First-principles data

crystal; symmetry; functional; theoretical optical absorption onset relative to E_g [eV]; direct-transition absorption onset at α = 10 × 10⁴ cm⁻¹ [eV]; direct contribution to the absorption coefficient at 589 nm [per μm]; η_max of an ideal 0.5 μm thick solar cell (direct transitions only) [%]
Li2HfTiRh2Sn2; P-4m2; r²SCAN shifted to the HSE06 gap; 0.30; 2.04; 17; 20.5
SrMoON2; P21/c; r²SCAN shifted to the HSE06 gap; 0.28; 2.85; 3.7; 25.3